When the transition state for the protolysis reaction TiI4 + CH3CH(CH3)OH → Ti(CH3CH(CH3)O)I3 + HI in the gas phase (on the singlet potential energy surface) is calculated with ωB97X-D3(BJ), the H···I separation in the nascent bond is 1.77 Å and the H–I Mayer bond order (forming bond) is 0.67.